DFT results

SrMgZn2F8 in Cmmm, (010) surface, 10.6 Å film; DFT-HSE06; mean nearest-neighbor separation 2.018 angstrom; height difference between the highest and lowest nuclei in the film 9.558 angstrom; closest atom–atom distance 1.890 angstrom
(11-20)-oriented AuInSb surface in P3m1, No. 156, 8.1 Å thick layer; DFT-HSE06 (remark: doubtful); workfunction 4.49 eV
(1 1 0)-oriented TaAu$_{5}$ surface in C2/m, No. 12, 8.3 Å thick layer; DFT-r2SCAN; workfunction 4.98 eV
Ta$_{3}$W$_{2}$Mo in Pm, No. 6, neutral vacancy on the molybdenum sublattice, 36-atom cell, chemical potentials of the pure elements; PET-OMat-S (machine-learned potential); formation enthalpy 3.91 eV
Tl3Al2GaSe4Te2 in Cm; HSE06+D3(BJ) (remark: doubtful: it includes the strain energy of another functional's geometry); energy of mixing ΔE$_{mix}$ (reference states: Tl$_{3}$Ga$_{3}$Se$_{4}$Te$_{2}$ and Tl$_{3}$Al$_{3}$Se$_{4}$Te$_{2}$, both in space group Cm) -16.59 meV atom⁻¹
BaAu$_{4}$In$_{6}$ in P-6m2, No. 187, silver atom occupying an indium lattice site (11-fold site), 1 out of 18; MACE-MPA-0 (machine-learned potential); substitution energy 0.27 eV
PbTe, (11-20) film, about 11 Å thick; HISS; valence band maximum below the vacuum level 4.54 eV
TiMoN in I4$_{1}$md, No. 109; MACE-MPA-0 (machine-learned potential); lowest zone-centre optic mode frequency (negative when imaginary) 125.7 1/cm